Computed values

At the PET-OMat-S (machine-learned potential) level, RhCo3Ag2 in Amm2 shows a formation enthalpy of 0.3 eV atom⁻¹.
At the PBE0 level, MgPbSnTe3 in P3m1 shows a computed band gap of 1.0 eV.
At the GW (G0W0@r2SCAN) level, KRuAlH6 in P312 shows a computed band gap of 3.6 eV.
At the r2SCAN level, Co3CuNi2 in P3m1 (remark: doubtful: it includes the strain energy of another functional's geometry) shows a formation enthalpy of 0.0 eV atom⁻¹.